ScTiGa2 (P4/mmm) was studied in r²SCAN, where its ħω_p (intraband, unscreened) equals 4.34 eV, its minimum unscreened plasma energy over polarizations equals 3.85 eV, its energy of the lowest plasmon mode equals 14.74 eV, its solar absorptance of an opaque sample equals 47 %, its light transmittance τv of a 10 nm layer equals 25 % and its width of the energy range where the principal components of Re ε differ in sign equals 0.00 eV.